First-principles data

clean (110)-oriented NiAl surface, reaction Hf(NMe2)4 → Hf(NMe2)3* + NMe2* (Hf(NMe2)4 = tetrakis(dimethylamido)hafnium) at a full inhibitor layer of butanethiol (bound by BuSH → C4H9S* + ½ H2; 6.5 per nm²), 0.92 nm² cell | r2SCAN+rVV10 (remark: a surface atom is drawn up, over an unknown barrier; an inhibitor lifts off the surface, over an unknown barrier; an unconfirmed saddle; includes a rearrangement of the surface) | q_Bader of the reacting Ni atom at the transition state 0.25 e | q_Bader of the reacting Hf atom at the transition state 2.28 e | q_Bader of the reacting N atom at the transition state -1.14 e